First-principles data

1. RbCaBiBr₆ (space group P312): r2SCAN+rVV10 ΔE(VB1–VB2) 0.28 eV
2. BaPbTeO6 (space group P312): HSE06 computed minimum direct band gap 3.40 eV, computed band gap with SOC 3.37 eV, computed smallest direct gap including spin–orbit coupling (SOC) 3.41 eV